DFT results

[DFT-HSE06] ordered In0.5Al0.5P (space group #115), Rh_Al defect: distance from the Rh atom to its nearest neighbour, P (charge -1) = 2.31 Å, displacement of the Rh atom from the lattice site (charge -1) = 0.26 Å, distance from the Rh atom to its nearest neighbour, P (charge -2) = 2.34 Å, displacement of the Rh atom from the lattice site (charge -2) = 0.22 Å